DFT results

| Crystal | Symmetry | Functional | Volume [Å³ per atom] |
|---|---|---|---|
| hexagonal SnSiC2 | P6_3mc, No. 186 | PBE | 13.3 |